DFT results

Within RPBE//rev-vdW-DF2, isomerization of cyclic C(CC)CCHCHCH(ads) to CCHCHCHCCC(ads) over Al/Ni-terminated NiAl (110) (remark: not checked against measurements) is found to have a reaction energy (each species adsorbed separately) of 0.66 eV.
Within rev-vdW-DF2//r2SCAN+rVV10, the reaction O-H* + MoCl5 → O-MoCl4* + HCl at a full inhibitor layer of HCOOH (bound by HCOOH + OH* → CHO2* + H2O; 4.5 per nm²) on amorphous Al2O3 with 7.2 OH per nm² (1.11 nm² cell) (remark: not checked against measurements; one patch of a glass that a learned potential made; other bonds change too; the slab has a lower form) is found to have a reaction energy (from the separated reactants to the adsorbed products) of 0.11 eV and a reaction energy (from the separated reactants to the separated products) of 0.44 eV.
dissociation of adsorbed SiH₃Cl into adsorbed SiH₂Cl and an adsorbed H atom on Ni-terminated δ-Ni₂Si(100) (axes b < a < c) was studied in rev-vdW-DF2 (remark: not checked against measurements), where its reaction energy (each species adsorbed separately) equals -0.38 eV.
the reaction N2H4* → 2 NH2* on Mo(321) was studied in r2SCAN+rVV10//rev-vdW-DF2 (remark: not checked against measurements), where its reaction energy (each species adsorbed separately) equals -3.73 eV.
The reaction MoCl5 → MoCl4* + Cl* at a full inhibitor layer of butanal (bound by butanal → C4H7O* + ½ H2; 3.8 per nm²) on bare Ru(0001) (1.57 nm² cell) was studied in optB88-vdW//r2SCAN+rVV10 (remark: not checked against measurements; the inhibitors move aside, over an unknown barrier), where its reaction energy (from the separated reactants to the adsorbed products) equals -2.08 eV.
Within HSE06-D3(BJ)//r2SCAN+rVV10, the reaction Ru(EtCp)* + H2 → RuH* + EtCpH on methylated amorphous SiO2 (a model of SiOCH), with 2.8 Si-CH3 and 1.4 OH per nm², carrying the product of O-H* + Ru(EtCp)(dmpd) → O-Ru(EtCp)* + Hdmpd (slab cell with a surface area of 1.45 nm²) (remark: not checked against measurements; a structure isn't fully relaxed; one patch of a glass that a learned potential made; the precursor's own reaction is doubtful; the slab may have a lower form) is found to have a reaction energy (from the separated reactants to the separated products) of 3.78 eV.
The reaction O-H* + Hf(MeCp)2Me2 → O-Hf(MeCp)2Me* + CH4 (Hf(MeCp)2Me2 = dimethylbis(methylcyclopentadienyl)hafnium) at a full inhibitor layer of (dimethylamino)trimethylsilane (bound by SiMe3(NMe2) + H* → SiC3H9* + C2H7N; 2.5 per nm²) on a-HfO₂ (6.7 OH/nm²) (slab cell with a surface area of 1.19 nm²) was studied in HSE06-D3(BJ)//r2SCAN+rVV10 (remark: not checked against measurements; a surface atom is drawn up, over an unknown barrier; one patch of a glass that a learned potential made), where its reaction energy (from the separated reactants to the adsorbed products) equals -1.11 eV and its reaction energy (from the separated reactants to the separated products) equals -0.86 eV.
the surface step TaI₅* + Al* ⟶ TaI₄* + AlI* on Al₃Ta(110) terminated by Al was studied in optB88-vdW//rev-vdW-DF2 (remark: this method puts whole depositions too far uphill; the surface itself rearranges), where its reaction energy (each species adsorbed separately) equals -1.01 eV.
Within HSE06-D3(BJ)//r2SCAN+rVV10, the reaction Ru(dmbd)(CO)3 → Ru(dmbd)(CO)2* + CO (Ru(dmbd)(CO)3 = tricarbonyl(2,3-dimethylbutadiene)ruthenium) on OH-covered wurtzite CoO(0001) (5.7 bridging OH/nm²) as a model for the native oxide on Co (slab cell with a surface area of 1.40 nm²) (remark: not checked against measurements) is found to have a reaction energy (from the separated reactants to the adsorbed products) of 0.30 eV, a reaction energy (from the separated reactants to the separated products) of 0.38 eV and a desorption energy of the gaseous product of 0.08 eV.
The reaction Y-O + HF → Y-F + H-O of one molecule with one Y-O bond in amorphous Y2Si2O7 (at one 2.44 Å bond picked as typical, with the attacked Y bonded to 7 O, and the leaving O to 1 Si and 2 Y at angles of 102° and 136° to the bond) was studied in PBE0-D3(BJ) on r2SCAN+rVV10 geometries (remark: the same calculation in r2SCAN+rVV10 missed its lab check on reaction energies; a learned potential made the glass; other bonds change too; the search is unsure in glasses with a metal; the molecule falls apart with no barrier), where its reaction energy (from the free gas and the empty glass, negative if favourable) equals -0.60 eV.
Within rev-vdW-DF2//r2SCAN+rVV10, the reaction Si3H8(g) → SiH(SiH3)2* + H* (dissociative adsorption) at neighbouring atoms of two dimers in one row (bare Si and bare Si) on clean Si(001)-2×1 (2.36 nm² cell) (remark: not checked against measurements; a state with two lone dangling bonds may have a lower, spin-polarized form) is found to have a reaction energy (from the separated reactants to the product) of -2.18 eV.
the reaction CoI* → Co* + I* on Si-terminated CoSi2(111) was studied in rev-vdW-DF2 (remark: this method puts whole depositions too far uphill), where its reaction energy (each species adsorbed separately) equals -0.05 eV.
Within rev-vdW-DF2//r2SCAN+rVV10, the reaction O-H* + MoCp2H2 → O-MoH2(C5H5)* + CpH (MoCp2H2 = bis(cyclopentadienyl)dihydridomolybdenum) on amorphous MoO3 with 4.1 OH per nm² (a model of molybdenum's native oxide) (1.46 nm² cell) (remark: not checked against measurements; one patch of a glass that a learned potential made) is found to have a reaction energy (from the separated reactants to the separated products) of -0.28 eV and a reaction energy (from the separated reactants to the separated products, with the surface annealed) of -0.19 eV.
The reaction O-H* + Hf(NMe2)4 → O-Hf(NMe2)3* + HNMe2 (Hf(NMe2)4 = tetrakis(dimethylamido)hafnium) at a full inhibitor layer of butanethiol (bound by BuSH + OH* → C4H9S* + H2O; 3.1 per nm²), less one molecule per cell, on a-Ta₂O₅ (4.7 OH/nm²) (slab cell with a surface area of 1.27 nm²) was studied in HSE06-D3(BJ)//r2SCAN+rVV10 (remark: not checked against measurements; one patch of a glass that a learned potential made; other bonds change too; the slab has a lower form), where its reaction energy (from the separated reactants to the adsorbed products) equals -3.56 eV and its reaction energy (from the separated reactants to the separated products) equals -1.81 eV.
Within rev-vdW-DF2, H atom transfer from adsorbed N(CH₃)₂ to the Al-terminated RuAl(100) surface, leaving CH₃NCH₂* (remark: not checked against measurements) is found to have a reaction energy (each species adsorbed separately) of 0.45 eV.
Within rev-vdW-DF2, the splitting of adsorbed SiH₂N(CH₃)₂ into adsorbed SiHN(CH₃)₂ and one hydrogen adatom on the silicon-terminated (10-11) plane of hexagonal MoSi₂ (remark: not checked against measurements; the surface itself rearranges) is found to have a reaction energy (each species adsorbed separately) of -0.53 eV.
CH₃CHO(ads) → CH₃CO(ads) + H(ads) on the W(110) surface was studied in rev-vdW-DF2 (remark: not checked against measurements), where its reaction energy (each species adsorbed separately) equals -0.69 eV.
the formation of H* and N* from NH* on the Si-terminated (021) plane of C49-type TiSi₂ (axis convention a < c < b) was studied in RPBE//rev-vdW-DF2 (remark: not checked against measurements), where its reaction energy (each species adsorbed separately) equals 0.02 eV.
The etch step (*N)2SiF2 + HF(g) → (*N)SiF3 + *NH (HF breaking the Si-N back bond; once the site has reacted with 1 HF) on amorphous Si₃N₄ surface with 4.3 F/nm² and 4.3 NH/nm² (site: Si, initial bonds: F 1.58 Å, F 1.58 Å, N 1.72 Å, N 1.74 Å, bond broken: 1.72 Å, cell area: 1.16 nm²) was studied in RPBE//r2SCAN+rVV10 (remark: not checked against measurements; its edge-sharing tetrahedra may be unusually reactive; one patch of a glass that a learned potential made; one site of one small amorphous model; the surface is metastable, as it has a lower form), where its reaction energy (from the separated reactants to the product) equals -0.69 eV.
splitting of chemisorbed SiF₃ into adsorbed SiF₂ and a fluorine adatom on Si-terminated WSi₂(112) with the tetragonal structure was studied in RPBE//rev-vdW-DF2 (remark: not checked against measurements), where its reaction energy (each species adsorbed separately) equals 0.12 eV.
the reaction Ir(cyclo[CH2CHCHCHCHCH])(EtCp)* → Ir(EtCp)* + cyclo[CH2CHCHCHCHCH]* on Ir(211) was studied in r2SCAN+rVV10//rev-vdW-DF2 (remark: this method puts whole depositions too far uphill), where its reaction energy (each species adsorbed separately) equals -0.80 eV.
the surface reaction MoO(OH)_ads → MoO_ads + OH_ads on Mo₅Si₃(110), Si termination was studied in optB88-vdW//rev-vdW-DF2 (remark: this method puts whole depositions too far uphill), where its reaction energy (each species adsorbed separately) equals 0.20 eV.
the surface reaction CH₂CH_ads → CH₂_ads + CH_ads on Al₃Ti(110), Al termination was studied in optB88-vdW//rev-vdW-DF2 (remark: not checked against measurements), where its reaction energy (each species adsorbed separately) equals -0.18 eV.
the surface reaction c-C6(ads) → chain-C6(ads) on Mo₃Si(110) with Si termination (chain-C6: a chain of bare carbon atoms, ring-C6: a ring of bare carbon atoms) was studied in rev-vdW-DF2 (remark: not checked against measurements), where its reaction energy (each species adsorbed separately) equals -0.98 eV.
The reaction Sc-O + H2O → Sc-OH + H-O of one molecule with one Sc-O bond in amorphous Sc2O3 (at one 2.14 Å bond picked as typical, with the attacked Sc bonded to 6 O, and the leaving O to 4 Sc at angles of 97°, 98° and 118° to the bond) was studied in rev-vdW-DF2 on r2SCAN+rVV10 geometries (remark: the same calculation in r2SCAN+rVV10 missed its lab check on reaction energies; a learned potential made the glass; other bonds change too; the search is unsure in glasses with a metal; the attacked bond doesn't fully break), where its reaction energy (from the free gas and the empty glass, negative if favourable) equals 1.67 eV.
The etch step *ReF5 + *F → ReF6(g) (the Re is an adatom, and takes F from the terrace) on Re(0001) at a terrace loading of 3.8 F/nm² (A = 1.05 nm² per surface cell) was studied in r2SCAN+rVV10 (remark: not checked against measurements; the product is barely a minimum), where its reaction energy (to the adsorbed products, before desorption) equals 1.37 eV.
Within rev-vdW-DF2//r2SCAN+rVV10, the reaction Ru(tmm)(CO)3 → Ru(tmm)(CO)2* + CO* (Ru(tmm)(CO)3 = tricarbonyl(trimethylenemethane)ruthenium) at a full inhibitor layer of ethanethiol (bound by EtSH → C2H5S* + ½ H2; 5.0 per nm²) on pristine TiN(100) (slab cell with a surface area of 1.78 nm²) (remark: not checked against measurements) is found to have a reaction energy (from the separated reactants to the adsorbed products) of 1.23 eV.
the reaction (EtCp)* → cyclo[C(CHCH3)CHCHCHCH]* + H* on Al/Co-terminated CoAl(110) was studied in RPBE//rev-vdW-DF2 (remark: not checked against measurements), where its reaction energy (each species adsorbed separately) equals -0.24 eV.
the reaction Ta(N(CH3)2)(NH2)* + H* → Ta(NH2)* + HN(CH3)2* on N-terminated ε-TaN(10-11) was studied in rev-vdW-DF2 (remark: this method puts whole depositions too far uphill), where its reaction energy (each species adsorbed separately) equals 1.04 eV.
CF₂C(O)CC(CF₃)O(ads) → CF₃C(O)CC(CF)O(ads) + F(ads) on the Cu(111) surface was studied in r2SCAN+rVV10//rev-vdW-DF2 (remark: not checked against measurements), where its reaction energy (each species adsorbed separately) equals -0.21 eV.
the surface reaction TiF₄* + AlCl₂* → AlCl₂F* + TiF₃* on the Al-terminated γ-TiAl(110) surface was studied in optB88-vdW//rev-vdW-DF2 (remark: this method puts whole depositions too far uphill), where its reaction energy (each species adsorbed separately) equals 0.46 eV.
Within HSE06-D3(BJ)//r2SCAN+rVV10, the reaction H* + H* → H2(g) (recombinative desorption) at neighbouring atoms of two dimers in one row (Ge-H and Ge-H) on H-covered Si(001)-2×1 (2.36 nm² cell) (remark: not checked against measurements) is found to have a reaction energy (to the separated products) of 1.77 eV, a reaction energy (to the adsorbed products, before desorption) of 1.68 eV and a desorption energy of the gaseous product of 0.09 eV.